Crystal	Case	Theory	Remark	net Bader charge per unit area of the lower TiC [e/nm²]	Bader charge per area on the upper Cu (positive = electron loss) [e/nm²]
rocksalt-TiC(001)/fcc-Cu(111) interface	listed from the bottom up, matched at 3:5 surface cells, strained by up to 1.3%, each crystal's close-packed rows turned from the last one's by 14°	r²SCAN	an idealized interface	-0.3	0.3